triclinic C₁₃H₁₅N₃O₈ (space group P1̄) was studied in r2SCAN+rVV10, where its effective hole mass along a direction 6° from the a axis equals 4.6 m_e, its hole mass 16° off the (010) normal equals 7.9 m_e and its hole mass 16° off the ab-plane normal equals 38 m_e. SrAuScTe3 (space group Cmcm) was studied in r2SCAN+rVV10, where its effective hole mass parallel to a equals 0.15 m_e, its hole effective mass along the c axis equals 0.69 m_e and its effective mass of holes in the b direction equals 1.6 m_e. Within r2SCAN+rVV10, Sr5SeS4 (space group C2/m) is found to have an effective mass of holes in the b direction of 0.70 m_e, a m_h* at 4° from [101̄] of 0.98 m_e and a hole mass 21° off the ab-plane normal of 1.3 m_e. triclinic C₁₄H₁₃F₃O₅ (space group P1̄) was studied in r2SCAN+rVV10, where its effective hole mass along a direction 10° from the a axis equals 8.2 m_e and its m_h* (18° from b) equals 17 m_e. monoclinic LaKCs₂Br₆ (space group P2₁/c) was studied in r2SCAN+rVV10, where its effective mass of holes in the b direction equals 12 m_e, its effective hole mass along a direction 12° from the a axis equals 21 m_e and its hole mass 12° off the ab-plane normal equals 32 m_e. AgPb5Br12 (space group C2/m) was studied in r2SCAN+rVV10, where its effective hole mass along a direction 4° from the a axis equals 6.6 m_e, its effective mass of holes in the b direction equals 12 m_e and its hole mass 4° off the ab-plane normal equals 24 m_e. Within DFT-r2SCAN, triclinic ordered Ge₀.₁₈₇₅Si₀.₈₁₂₅ (space group P1) is found to have a hole mass 22° off the bc-plane normal of 0.30 m_e, a m_h* at 8° from [111] of 0.32 m_e and a m_h* at 13° from [11̄1] of 0.34 m_e. monoclinic V₄MnNiO₁₂ (space group C2) was studied in r2SCAN+U, where its hole effective mass at 15° from the c axis equals 17 m_e, its effective mass of holes in the b direction equals 32 m_e and its hole mass 15° off the bc-plane normal equals 44 m_e. Within DFT-r2SCAN, trigonal IrPdCaO₆ (space group P3̄1c) is found to have a m_h (∥ ab) of 3.1 m_e and a hole effective mass along the c axis of 48 m_e. Within DFT-r2SCAN, tetragonal MoWCu₂Sr₄O₁₂ (space group P4/m) is found to have a m_h (∥ ab) of 9.5 m_e and a hole effective mass along the c axis of 0.45 m_e. Within r2SCAN+U+rVV10, triclinic CrPb₂CsBr₈ (space group P1̄) is found to have a m_h* at 10° from [011] of 0.88 m_e, a hole mass 11° off the bc-plane normal of 5.0 m_e and a m_h* at 12° from [011̄] of 6.5 m_e. tetragonal Ba₂HBr₂F (space group P4̄m2) was studied in r2SCAN+rVV10, where its m_h (∥ ab) equals 8.5 m_e and its hole effective mass along the c axis equals 1.4 m_e.